When an O atom (bonded to 2 In and 1 Zn; 3.97 Å from the defect) at an O vacancy (charge 0; the missing O was bonded to 1 In, 1 Ga and 2 Zn; nearest metals Zn at 2.1 Å, Ga at 2.2 Å, In at 2.3 Å, Zn at 2.4 Å and Zn at 3.0 Å) in low-density non-crystalline InGaZnO₄ (mass density 4.75 g/cm³) is calculated with LAK on r2SCAN geometries (remark: such values missed their lab check; a learned potential made the glass), the quadrupole coupling C_Q of ¹⁷O is -5.07 MHz.